First-principles data

| Formula | Theory | Remark | Ta-C bond length in the transition state (breaking bond) [angstrom] | Rigid-slab imaginary frequency at the first-order saddle point, given as a positive number [cm-1] | Transition-state net Bader charge of the adsorbate [e] | Zero-point vibrational energy correction to the forward reaction barrier [eV] |
|---|---|---|---|---|---|---|
| elementary step Ta(CH3)2(ad) → Ta(CH3)(ad) + CH3(ad) on ε-TaN(10-11) terminated by N atoms | rev-vdW-DF2 | - | 2.88 | 21 | 0.32 | -0.07 |
| decomposition of surface-bound Ta(C2H4)Cl4 to surface-bound TaCl4 and C2H4 on aluminum-terminated Al3Ta(110) | rev-vdW-DF2 | - | 2.54 | 164 | -1.70 | 0.01 |
| the reaction TaCp(CO)* → Ta(CO)* + (Cp)* on Si-terminated TaSi2(10-12) | rev-vdW-DF2 | the barrier may be too low, as DFT didn't follow the whole path; a much lower path may exist; DFT didn't follow the whole path | 4.12 | 32 | -1.26 | -0.08 |